First-principles data

Calculations on NbC(0001) (space group P63/mmc) (film 4.4 angstroms in thickness) with revPBE (remark: doubtful: it includes the strain energy of another functional's geometry) yield a γ_surf of 1.7 J/m2. In the lab, NbC (Fm-3m) shows a mean surface energy of 2.35 J/m².
With PET-MAD-S 1.6 (machine-learned potential), we obtain for the (11-20) surface of NaNbO3 (space group R3c) (11.0 Å film) a γ_surf of 1.0 J/m2.
With PET-MAD-S 1.6 (machine-learned potential), we obtain for Cu2GeSe3(010) (space group Cc) (film 17.6 angstroms in thickness) a γ_surf of 0.4 J/m2.
Calculations on YNbO4(001) (space group P2/c) (film 5.3 angstroms in thickness) with MACE-MPA-0 (machine-learned potential) yield a γ_surf of 0.7 J/m2.
With PET-OMat-S (machine-learned potential), we obtain for the (11-20) surface of hcp Hf (space group P63/mmc) (4.8 Å film) a γ_surf of 1.7 J/m2.
With DFT-PBEsol, we obtain for the (11-20) surface of Au2InSnBi2 (space group R3m) (9.4 Å film) a γ_surf of 0.6 J/m2.
Calculations on the (100) surface of O'3-NaNiO2 (space group C2/m) (7.5 Å film) with DFT-r2SCAN (remark: doubtful: the cell's symmetry or starting geometry may have kept it from a lower structure) yield a γ_surf of 1.5 J/m2.
Calculations on the (001) face of VO2(R) (film 4.3 angstroms in thickness) with PET-OMat-S (machine-learned potential) yield a γ_surf of 1.7 J/m2.